gallium zinc oxide (amorphous, 5 Ga per 1 Zn), O atom (of a hydroxyl; neighbours Ga at 1.92 Å (which has 4 O), Ga at 2.17 Å (5 O); H at 0.974 Å; 0.97 Å from the defect) at interstitial H (charge -1; as a hydroxyl; nearest metals Ga at 2.5 Å, Ga at 2.8 Å, Ga at 2.8 Å, Ga at 2.8 Å and Zn at 3.2 Å) | LAK ΔSCF on r2SCAN geometries (remark: a learned potential made the glass; metals trap two of the electrons; without the cell's charged background, about 0.2 eV higher per unit of positive charge) | ΔEB(O 1s) with respect to the pristine-film O average 1.11 eV
ordered Hf0.5Zr0.5O2 (space group Pc), Sc–Sr complex (Sc_Hf–Sr_Hf), polar orthorhombic phase, Hf and Zr in alternate (001) planes, charge -1, atom: Sr with 8 O at 2.34 to 2.92 Å, part of the defect | r2SCAN ΔSCF (remark: such values missed their lab check, which had only other elements) | ΔEB(Sr 3d) relative to Sr_Hf (q = -2) 1.15 eV | initial-state contribution to the Sr 3d core-level shift relative to substitutional Sr on the Hf site in charge state -2 1.13 eV | final-state component of the Sr 3d CLS (vs. Sr_Hf with q = -2) 0.02 eV